Computed values

* H interstitial in amorphous In-Zn-O (In:Zn = 1:3), 153-atom supercell, sample 5, E_F at the CBM, referenced to ½H₂: HISS (remark: a learned potential made the glass; not checked against measurements) min. E_f over sites (charge state +1) -0.96 eV, minimum E_form over sites (q = -1, non-hydride structures omitted at q = -1) 0.77 eV, minimum E_form over sites (q = -1, hydroxyl next to 2 trapped electrons) 0.06 eV
* interstitial H in amorphous InGaZnO4 of low density (5.53 g/cm³), mean over samples, Fermi level at the conduction band minimum, against ½H2: HISS (remark: a learned potential made the glass; not checked against measurements) min. E_f over sites (charge state +1) -0.75 eV, minimum E_form over sites (q = -1, non-hydride structures omitted at q = -1) 0.09 eV